DFT results

According to PET-OMat-S (machine-learned potential), a neutral Si vacancy (site 1 of 2) in W2TiSi2C5 (P3m1) (40-atom cell, from the pure elements) has a formation enthalpy of 4.1 eV.

At the hybrid DFT (HSE06) level, Zn3S2Se (P3m1, No. 156) shows a calculated maximum bandgap in the neighbourhood of the Fermi energy of 2.782 eV and a calculated HOMO-LUMO gap of 2.782 eV.

At the DFT (r2SCAN) level, a neutral Pt-on-Ir antisite in YIrPtSi2 (P4/nmm) (40-atom cell) shows an average outward breathing displacement of the defect's nearest neighbours of 0.054 Å and a largest displacement magnitude among host-lattice atoms of 0.054 Å.

At the DFT (r2SCAN) level, Ag2Zn3Ga2 (C2/m, No. 12) shows a heat of formation of 0.1 eV/atom.

According to vdW-DF-cx, a two-dimensional crystal of InBi2Te4 (R-3m, No. 166) (1 monolayer) has a density of electronic states g(E) within roughly 0.2 eV on either side of the Fermi level of 0.515 states/eV per atom.

At the DFT (r2SCAN) level, Mn2AlCoC4 (C2) shows a density of electronic states g(E) within roughly 0.4 eV on either side of the Fermi level of 0.499 states/eV per atom, a degree of spin polarisation around E_F of -10.52 % and a highest spin magnetic moment among all atomic sites of 2.101 μ_B.

According to DFT (PBEsol), Ba2MgGa2As4 (C2/m, No. 12) has a volume per atom of 25 A^3/atom.

At the HISS level, the Co_Pt defect (8-fold site) in Pt2AuZn7 (P3m1, No. 156) (site fraction 1/6) shows a density of electronic states g(E) within roughly 0.4 eV on either side of the Fermi level of 0.270 states/eV per atom.

According to hybrid DFT (HSE06), the Sr_K defect in KGeTe3 (P-1, No. 2) (site fraction 1/6) has a calculated maximum bandgap in the neighbourhood of the Fermi energy of 1.120 eV and a calculated HOMO-LUMO gap of 0.000 eV.

According to DFT (r2SCAN), a ZrTiN(0 0 1) slab (C2/m, No. 12) (film thickness 19.7 Å) has a density of electronic states g(E) within roughly 0.2 eV on either side of the Fermi level of 0.794 states/eV per atom.

According to BEEF-vdW, the Ga_Ti defect in cubic Laves phase TiCo2 (site fraction 1/8) has a density of electronic states g(E) within roughly 0.4 eV on either side of the Fermi level of 1.487 states/eV per atom.

At the DFT (r2SCAN) level, the V_Ag^0 defect in AgCuPS4 (I-4, No. 82) (35-atom supercell) shows an average outward breathing displacement of the defect's nearest neighbours of -0.173 Å and a largest displacement magnitude among host-lattice atoms of 0.204 Å.

At the r²SCAN+rVV10 level, the (110) surface of MgVRu2 (P4/mmm) (6.3 Å film) (remark: doubtful: it includes the strain energy of another functional's geometry) shows a surface energy γ of 2.7 J m-2.

According to DFT (r2SCAN), the Ti_W defect in WB2 (R-3m, No. 166) (12.5% Ti doping) has a density of electronic states g(E) within roughly 0.4 eV on either side of the Fermi level of 0.256 states/eV per atom.

At the DFT (r2SCAN) level, an Ag2HgBr4(1 0 1) slab (I-42m, No. 121) (film thickness 16.1 Å) shows a calculated smallest direct gap of 1.752 eV.

At the r²SCAN+D3(BJ) level, a sheet of InGa3Se3S (remark: doubtful) shows an EA of 3.8 eV.